{"compound": "PrFeO4", "space_group": "Cmc21", "system": "double counting: following, bands: pbesol, kelvin: 600, wavelength: 633", "method": "PBEsol+DMFT at 600 K with no U on the anions", "remark": "4f levels left out", "paramagnetic band gap in the DMFT optical calculation [eV]": 0.4, "reflectivity at 633 nm (DMFT) [%]": 37, "DMFT-calculated linear absorption coefficient for 633 nm light [per μm]": 32.7, "E(α = 5 μm⁻¹) in DMFT (insulator) [eV]": 0.8, "DMFT solar absorptance of a 200 nm film [%]": 93}